Simulation summary

1. SrIr$_{2}$In$_{2}$ (P4/nmm), (100) face, 6.7 Å thick film: TASK electron work function 3.3 eV
2. Ba$_{6}$Pt$_{2}$Au (P$\bar{3}$1m), (10$\bar{1}$0) face, 6.8 Å thick film: DFT (r2SCAN) electron work function 2.2 eV